DFT results

Crystal  Symmetry  Functional  Vibrational Helmholtz free energy at 50 K [meV/atom]  Vibrational Helmholtz free energy at 100 K [meV/atom]  Vibrational Helmholtz free energy at 200 K [meV/atom]  Vibrational Helmholtz free energy at 298 K [meV/atom]  Vibrational Helmholtz free energy at 600 K [meV/atom]  Vibrational Helmholtz free energy at 1000 K [meV/atom]
IrSbS4  C2/m  r2SCAN+rVV10  45  42  30  8  -100  -302
rhodium tantalum oxide (RhTaO₄)  No. 109  r2SCAN  73  71  64  49  -31  -192
HgAs₂O₆  No. 162  r2SCAN  76  75  66  51  -29  -189
LiH₂C₅O₄  No. 2  r2SCAN  161  160  154  144  92  -20
BaCu2S2  Pnma  r2SCAN  27  23  1  -33  -177  -429
BiFe(BO3)2  R-3  r2SCAN+U  92  91  82  68  -9  -161
YNi2B2C  I4/mmm  r2SCAN  71  70  61  45  -40  -207
InTlS₂-III  -  r2SCAN  25  17  -9  -47  -206  -476
magnesium tantalum molybdenum oxide (Mg₂TaMoO₆)  No. 146  r2SCAN+U  70  69  62  48  -31  -190
Ag3(SO4)F  P-43m  r2SCAN  60  55  34  5  -120  -341
Cu2ZnSiTe2Se2  Fmm2  r2SCAN  28  23  1  -33  -178  -429
CsErSiS4  P212121  r2SCAN+rVV10  40  36  17  -12  -140  -369